With r2SCAN ΔSCF on r2SCAN+rVV10 geometries, we obtain for a C atom (in a molecule with no bond to the surface; bonded to H and 2 N; C-N 1.32 to 1.36 Å) of intact adsorbed 1,2,4-triazole on amorphous SiO₂ surface at a coverage of 4.1 OH per nm² (adsorption density 0.69 nm⁻²) (remark: its lab check passed, but had no case like this; one small patch, and a learned potential made the glass; the surface is metastable, as it has a lower form) an EB(C 1s) (adsorbate-free surface E_vac = 0, calibrated to one experimental line) of 292.35 eV.
Calculations on a C atom (bonded to F and 2 C; one of 2 alike) of intact adsorbed hexafluorobutadiene on O-covered Mo(110) (0.50 ML, threefold sites, 2×1) (adsorption density 0.89 nm⁻²) with PBEsol ΔSCF on r2SCAN+rVV10 geometries (remark: its lab check passed, but had no case like this; a bond of the surface opens) yield a C 1s core-level binding energy relative to EF (calibrated against one experimental peak) of 286.28 eV.
Calculations on a C atom (in CO2; bonded to 2 O, and to Si of the surface) of reacted CO2 (inserted into a surface Si-Si bond) on Si(100)-(2×1), with one OH and one H on each dimer, and every OH on the same side of the row (coverage 0.85 per nm²) with PBEsol ΔSCF on r2SCAN+rVV10 geometries (remark: other products may be lower; less sure, as electrons probably drifted into a level that the hole pulls down) yield an EB(C 1s) (adsorbate-free surface E_vac = 0, calibrated to one experimental line) of 291.85 eV.
Calculations on a C atom (bonded to H, 2 C and Hf; one of 10 alike) of intact adsorbed HfCp2Me2 on 0.25 ML O(hcp)/Ru(0001)-(2×2) (adsorption density 0.99 nm⁻²) with r2SCAN ΔSCF on r2SCAN+rVV10 geometries (remark: its lab check passed, but had no case like this; at best metastable, as a reacted form is lower; the hole is probably overscreened in this small cell) yield a C 1s core-level binding energy relative to EF (calibrated against one experimental peak) of 285.31 eV.
Calculations on a C atom (in C5H7O2; bonded to O and 2 C; one of 2 alike) of reacted acetylacetone (enol) (split into C5H7O2 (on Hf) and H (on O)) on HfO₂(001) (monoclinic, clean surface) (adsorption density 0.95 nm⁻²) with PBEsol ΔSCF on r2SCAN+rVV10 geometries (remark: its lab check passed, but had no case like this; the surface is metastable, as it has a lower form; other products may be lower; less sure, as electrons probably drifted into a level that the hole pulls down) yield an EB(C 1s) (adsorbate-free surface E_vac = 0, calibrated to one experimental line) of 293.04 eV.